Calculated properties

Sn2S3Se (Cm), 42% unlike-species pairs, Cm ordering by HSE06+D3(BJ) (remark: doubtful: it includes the strain energy of another functional's geometry) → E − E(Cm order, 38% unlike pairs) -0.021 meV/atom